Calculated properties

Within vdW-DF3-opt1, SrAu3 intermetallic (space group R-3m, rhombohedral) (remark: doubtful: it includes the strain energy of another functional's geometry) is found to have a formation energy of -0.53 eV/atom.
The (11-20) surface of SrNbO3 (strontium niobium oxide) (space group R-3c, rhombohedral) (11.4 Å film) was studied in LDA (remark: doubtful: it includes the strain energy of another functional's geometry), where its specific surface energy equals 1.69 J/m².
Within r²SCAN, a Sr-on-Rb substitution in RbCuF3 (rubidium copper fluoride) (space group Cmmm, orthorhombic) (1 in 6) is found to have a DOS within ~0.4 eV of E_F of 0.374 states/eV per atom.
The (010) surface of HT-TiPtGe (space group Pnma) (5.8 Å film) was studied in LDA, where its computed band gap E_g equals 0.00 eV.
Within mBEEF, a sheet of SrGe2As2 is found to have an ionization potential (IP) of 4.90 eV.
In3Ga2As3Sb2 (space group F222, orthorhombic) was studied in GAM, where its volume equals 31.3 Å3/atom.
Within r²SCAN, Cu4In2SnBi intermetallic (space group Pmm2, orthorhombic) is found to have a crystallographic density D_x of 8.819 g/cm^3, a mean distance to the closest neighbouring atom of 2.608 Å, a lattice constant a of 4.163 Å, a lattice constant b of 5.057 Å, a length of lattice vector c of 7.258 Å and a mean separation ⟨d⟩ between tin and its 6 closest neighbors of 2.702 Å.
A Ta-on-Nb substitution (6-fold site) in Nb2V2C3 (niobium vanadium carbide) (space group R3m, rhombohedral) (1 in 8) was studied in SevenNet-l3i5 (machine-learned potential), where its substitutional energy equals -0.29 eV.
Cu substituting for Ru in TaMn4Ru (space group F-43m) (1 in 4) was studied in MS-PBEl (remark: doubtful: the average over energy may be far from the value at the Fermi level itself, and can even change the other way), where its DOS within ~0.4 eV of E_F equals 1.142 states/eV per atom.
Within r²SCAN, a neutral Ca vacancy in Ca2HfIr3 (space group P63/mmc) (36-atom cell) is found to have a DOS within ~0.4 eV of E_F of 0.568 states/eV per atom.
Within r²SCAN, a neutral Nb vacancy (site 5 of 5) in TaNb14Rh (space group P4/mmm) (32-atom cell) is found to have an average nearest-neighbor outward relaxation at the defect site of -0.097 Å and a largest displacement of a host atom of 0.150 Å.
Ca6YSe8 (calcium yttrium selenide) (space group Fm-3m, cubic) was studied in rev-vdW-DF2, where its DOS within ~0.4 eV of E_F equals 0.384 states/eV per atom.
Within r2SCAN+SOC, the (001) surface of TaW3Mo8 intermetallic (space group Immm, orthorhombic) (14.2 Å film) is found to have a DOS within ~0.2 eV of E_F of 0.688 states/eV per atom.
Within r2SCAN+SOC, ErIr2Si2 (erbium iridium silicide) (space group I4/mmm, tetragonal) (remark: doubtful) is found to have a DOS within ~0.4 eV of E_F of 0.653 states/eV per atom.
The (010) surface of CaScNi2Al4 intermetallic (space group Amm2, orthorhombic) (6.0 Å film) was studied in HSE, where its computed band gap E_g equals 0.00 eV.
Within GGA-PBEsol, the (11-20) surface of RbCdInCl6 (rubidium cadmium indium chloride) (space group P312, trigonal) (10.0 Å film) is found to have an ionization potential (IP) of 7.37 eV.
YMn4Si2 (yttrium manganese silicide) (space group Cmmm, orthorhombic) was studied in HSE, where its computed band gap E_g equals 0.00 eV.
YLuBi2O8 (yttrium lutetium bismuth oxide) (space group C2, monoclinic) was studied in HSE, where its mean separation ⟨d⟩ between bismuth and its 6 closest neighbors equals 2.148 Å.
The (11-20) surface of SrNi2F6 (space group P-31m) (10.4 Å film) was studied in r²SCAN, where its ionization potential (IP) equals 6.56 eV.
Within MS1, ThPbI2Br4 (space group Cc, monoclinic) (remark: doubtful: it includes the strain energy of another functional's geometry) is found to have an energy relative to the composition-weighted average of ThPbI6 and ThPbBr6 in their P-31c forms of 1.792 meV per atom.
A C-on-O substitution (next to 2 Zr) in Ruddlesden-Popper Ba2ZrO4 (space group I4/mmm, tetragonal) (1 in 20) was studied in LDA, where its total magnetic moment per cell equals 2 Bohr magnetons.
A sheet of Sb2SeTe2 (space group P21/m, monoclinic) (1 layer) was studied in r2SCAN+D3(BJ), where its ionization potential (IP) equals 5.29 eV.
A Rh-on-Ni substitution in LaNiO3 (lanthanum nickel oxide) (space group R-3c, rhombohedral) (12.5% Rh) was studied in r²SCAN, where its DOS within ~0.4 eV of E_F equals 0.208 states/eV per atom and its largest on-site spin moment equals 1.268 Bohr magnetons.
Within GGA-PBEsol, the (10-10) surface of CaMgIn (space group P-62m) (13.8 Å film) is found to have a computed band gap E_g of 0.00 eV.
HfScNbB6 (hafnium scandium niobium boride) (space group P-6m2, hexagonal) was studied in GGA-PBEsol, where its bulk modulus equals 260 GPa.
Within mBEEF, SnSi5C4Ge2 (space group Pm, monoclinic) is found to have a DOS within ~0.4 eV of E_F of 0.149 states/eV per atom.
Within PBEsol+DMFT, Co2AuTe4 (cobalt gold telluride) (space group I41/amd, tetragonal) is found to have a largest paramagnetic-state d-shell local moment at long times of 0.054 Bohr magnetons and a max. instantaneous d moment of 1.321 Bohr magnetons.
Within GGA-PBEsol, a (100) film of Co3Pt2Ni4 intermetallic (about 11 Å thick (on the ordered crystal's own axes), with Ru for the outermost Ni) is found to have a computed band gap E_g of 0.00 eV.
Within r2SCAN+rVV10, a neutral Zn vacancy in LaZnF5 (lanthanum zinc fluoride) (space group C2/c, monoclinic) (28-atom cell) is found to have a total magnetic moment per cell of 2 Bohr magnetons and a largest on-site spin moment of 0.279 Bohr magnetons.
Within r²SCAN, ZrNi4In intermetallic (space group F-43m, cubic) is found to have a lattice constant a of 6.861 Å.
The (010) surface of Pu2Pt (space group Pnma) (8.2 Å film) was studied in LDA, where its magnetization M equals 3.74 Bohr magnetons per atom.
Within r²SCAN, the (100) surface of ZrTiAs (zirconium titanium arsenide) (space group I4/mmm, tetragonal) (3.7 Å film) is found to have a specific surface energy of 1.99 J/m².